Simulation summary

Pt substituting for Ni in amorphous Ni55W45, mean value over the sites sampled
functional: DFT-r2SCAN
remark: this method missed its lab check; a learned potential made the glass; only 1 site gave a value; sites were chosen for an easy hop of the host's atom
activation energy offset from nickel self-diffusion by vacancy hopping (migration energy difference minus vacancy binding energy): 0.21 eV